{"compound": "adsorbate-free W(110) against non-crystalline Si₃N₄ with 4.3 NH₂ and 4.3 NH per square nanometre", "system": "initial uptake of dichlorobis(cyclopentadienyl)hafnium after the inhibitor aniline (100 Pa; a layer with a one-molecule gap in each cell wherever it stays), at 10 Pa precursor", "method": "transition-state theory on r²SCAN+rVV10 (no better than guessing on published processes)", "remark": "this method missed its lab check on sticking probabilities; first steps on ideal surfaces, not a film's selectivity; one patch of a glass that a learned potential made; the limits are for a further step that takes 1 s or no time; the reference surface relaxed to a lower form; the slab has a lower form; this approach missed its lab check on selectivity; uptake on W(110) may be too high", "lower limit of log10 of the uptake-rate ratio W(110)/Si₃N₄ at 350 °C": 4.5, "upper bound on log10 of the uptake-rate ratio, W(110) to Si₃N₄, at 350 °C": 6.7}